crystal  space group  system  theory  remark  result
Y₆CoI₁₀  P-1  neutral Y-on-I antisite (YI) (site 3 of 5), 34 atoms per supercell  GGA-PBEsol  -  net spin moment of the cell 0.000 μB; largest spin moment on one atom 0.027 μB
W₃RuIr₂  P4/mmm  -  PET-OMat-S (machine-learned potential)  -  bulk modulus 318 GPa
GeSi₆C  Amm2  Sn on the Si site (SnSi) (next to 1 C), 1/24 substitution  PET-OMAD-S (machine-learned potential)  -  substitution energy 0.79 eV
NpAsTe  P4/nmm  (1 0 0) surface plane, 6.1 Å thick  GGA-PBEsol  doubtful: the result may have an error that comes from the set-up or the analysis  largest spin moment on one atom 3.499 μB
CrIr  Pmma  (1 0 0) surface plane, 12.5 Å thick  vdW-DF-cx  -  density of states within about 0.2 eV of the Fermi level 0.878 states/eV per atom
Ba₂AuCu  -  film with its surfaces parallel to the (11-20) planes, ~9 Å thick, outermost Au replaced by Pt  GGA-PBEsol  -  work function 2.65 eV
V2MoRu3  P4/mmm  neutral V-on-Ru antisite (14-fold site), 24-atom cell  r²SCAN  -  density of states within about 0.4 eV of the Fermi level 0.793 states/eV per atom
Ag2In  Pnma  (100) surface, 11.9 Å film  rev-vdW-DF2  -  work function 4.48 eV